Formula & Space group & System & Functional & Remark & Result \\
\hline
monoclinic ZrO2 & P21/c & La on Zr's site, charge +1, spin 1, about C1 symmetry, nucleus: O with 3 Zr at 2.09 to 2.28 Å and 1 O at 2.29 Å, 2.29 Å from the atom with the most spin & r2SCAN on HSE06 geometries & a lower, rearranged state exists; in a test radical the isotropic part was over 25% off the all-electron value & isotropic part of the ¹⁷O hyperfine tensor -36.0 MHz; ¹⁷O anisotropic hfi parameter (A∥ − a)/2 -33.1 MHz \\
quartz (SiO2) & P3221 & phosphorus-carbon pair (P_Si–C_O), charge 0, spin 1/2, about C1 symmetry, nucleus: O with 1 P at 1.58 Å and 1 Si at 1.65 Å, 2.64 Å from the atom with the most spin & PBEsol on HSE06 geometries & - & isotropic part of the ¹⁷O hyperfine tensor -5.38 MHz; ¹⁷O anisotropic hfi parameter (A∥ − a)/2 -6.26 MHz; ¹⁷O quadrupolar coupling constant CQ -6.59 MHz; net spin within the atom's Voronoi cell 0.035 electrons \\
monoclinic HfO2 & P21/c & hydrogen-aluminum pair (H_i–Al_Hf), charge -1, spin 1/2, about C1 symmetry, nucleus: O with 4 Hf at 2.13 to 2.24 Å, 3.87 Å from the atom with the most spin & DD-PBE0 on HSE06 geometries & this charge is never the stable one & isotropic part of the ¹⁷O hyperfine tensor -2.04 MHz; ¹⁷O anisotropic hfi parameter (A∥ − a)/2 -3.69 MHz; ¹⁷O quadrupolar coupling constant CQ -0.89 MHz; net spin within the atom's Voronoi cell 0.046 electrons \\
rutile GeO2 & - & nitrogen dopant on an oxygen site (N_O), charge 0, spin 1/2, about C2v symmetry, nucleus: O with 3 Ge at 1.86 to 1.91 Å, 2.89 Å from the atom with the most spin, mean of 2 alike & r2SCAN on HSE06 geometries & in a test radical the isotropic part was over 25% off the all-electron value & isotropic part of the ¹⁷O hyperfine tensor 2.92 MHz; ¹⁷O anisotropic hfi parameter (A∥ − a)/2 0.28 MHz \\
HfSiO4 & I41/amd & hafnium vacancy (V_Hf), charge +1, spin 1/2, about C1 symmetry, nucleus: O with 1 Si at 1.63 Å and 2 Hf at 2.12 to 2.33 Å, 2.68 Å from the atom with the most spin & DD-PBE0 on HSE06 geometries & the state is in doubt & isotropic part of the ¹⁷O hyperfine tensor -9.48 MHz; ¹⁷O anisotropic hfi parameter (A∥ − a)/2 -7.24 MHz; ¹⁷O quadrupolar coupling constant CQ 2.99 MHz; net spin within the atom's Voronoi cell 0.038 electrons \\
cubic In2O3 & - & nitrogen dopant on an oxygen site (N_O), charge +3, spin 1, about C1 symmetry, nucleus: O with 4 In at 2.06 to 2.30 Å, 3.22 Å from the atom with the most spin & HSE & - & isotropic part of the ¹⁷O hyperfine tensor -2.07 MHz; ¹⁷O anisotropic hfi parameter (A∥ − a)/2 -2.05 MHz; ¹⁷O quadrupolar coupling constant CQ -1.67 MHz; η 0.53; net spin within the atom's Voronoi cell 0.022 electrons; s-projected spin magnetization within the atom's PAW sphere 0.001 electrons \\
InGaZnO4 & P2/m & zinc-gallium pair (Zn_Ga–Ga_Zn), Ga and Zn ordered in rows, charge +1, spin 1/2, about C1 symmetry, nucleus: O with 3 Zn at 1.96 to 2.01 Å and 1 Ga at 2.01 Å, 2.59 Å from the atom with the most spin & HSE & - & isotropic part of the ¹⁷O hyperfine tensor -14.3 MHz; ¹⁷O anisotropic hfi parameter (A∥ − a)/2 -19.5 MHz; ¹⁷O quadrupolar coupling constant CQ -2.78 MHz; η 0.34; net spin within the atom's Voronoi cell 0.112 electrons; s-projected spin magnetization within the atom's PAW sphere 0.003 electrons \\
sapphire (Al2O3) & - & aluminum vacancy (V_Al), charge +2, spin 3/2, about C1 symmetry, nucleus: O with 1 O at 1.48 Å and 2 Al at 2.07 to 2.08 Å, 2.71 Å from the atom with the most spin & HSE & a lower, rearranged state exists; the state is in doubt & isotropic part of the ¹⁷O hyperfine tensor -5.36 MHz; ¹⁷O anisotropic hfi parameter (A∥ − a)/2 -1.81 MHz; ¹⁷O quadrupolar coupling constant CQ -20.4 MHz; η 0.25; net spin within the atom's Voronoi cell 0.057 electrons; s-projected spin magnetization within the atom's PAW sphere 0.002 electrons \\
HfZrO4 & Pc & interstitial O, polar orthorhombic phase, Hf and Zr in alternate (001) planes, charge +1, spin 1/2, about C1 symmetry, nucleus: O with 2 Hf at 2.06 to 2.10 Å and 1 Zr at 2.19 Å, 3.4 Å from the atom with the most spin & HSE & this charge is never the stable one & isotropic part of the ¹⁷O hyperfine tensor -4.63 MHz; ¹⁷O anisotropic hfi parameter (A∥ − a)/2 -3.94 MHz; ¹⁷O quadrupolar coupling constant CQ 1.77 MHz; η 0.66; net spin within the atom's Voronoi cell 0.022 electrons; s-projected spin magnetization within the atom's PAW sphere 0.001 electrons \\
monoclinic Ga2O3 & - & nickel dopant on a gallium site (Ni_Ga), charge -1, spin 1, on the Ga site with 6 O at a mean 2.00 Å, about Cs symmetry, nucleus: O with 3 Ga at 1.84 to 2.03 Å and 1 Ni at 2.13 Å, 2.13 Å from the atom with the most spin, mean of 2 alike & HSE & - & isotropic part of the ¹⁷O hyperfine tensor -19.0 MHz; ¹⁷O anisotropic hfi parameter (A∥ − a)/2 -3.94 MHz; ¹⁷O quadrupolar coupling constant CQ -3.05 MHz; η 0.78; net spin within the atom's Voronoi cell 0.036 electrons; s-projected spin magnetization within the atom's PAW sphere 0.004 electrons \\
rutile (TiO2) & - & oxygen vacancy (V_O), charge +1, spin 1/2, about Cs symmetry, nucleus: O with 3 Ti at 1.75 to 2.03 Å, 2.03 Å from the atom with the most spin & r2SCAN on HSE06 geometries & the defect's images may have set the spin's place; its structure isn't quite that of the measured centre; in a test radical the isotropic part was over 25% off the all-electron value & isotropic part of the ¹⁷O hyperfine tensor 3.76 MHz; ¹⁷O anisotropic hfi parameter (A∥ − a)/2 -1.73 MHz \\
wurtzite ZnO & P63mc & C on O's site, charge 0, spin 1, about C1 symmetry, nucleus: O with 4 Zn at 1.97 to 1.98 Å, 3.19 Å from the atom with the most spin & HSE & - & isotropic part of the ¹⁷O hyperfine tensor -9.12 MHz; ¹⁷O anisotropic hfi parameter (A∥ − a)/2 -3.70 MHz; ¹⁷O quadrupolar coupling constant CQ -0.45 MHz; η 0.68; net spin within the atom's Voronoi cell 0.042 electrons; s-projected spin magnetization within the atom's PAW sphere 0.002 electrons \\